We ran r²SCAN+rVV10 on rhombohedral Bi3Se4 [R-3m] and found that its DOS within ~0.4 eV of EF is 0.332 states/eV per atom.

When tetragonal In2PN [P-4m2] is calculated with PET-OMAD-S (machine-learned potential), the bulk modulus is 91 GPa.